Computed values

Crystal & System & Theory & Displacement of the K atom from the lattice site (charge +1) [Å] \\
\hline
zinc oxide & K incorporated on the Zn sublattice & DD-RSH-CAM & 0.15 \\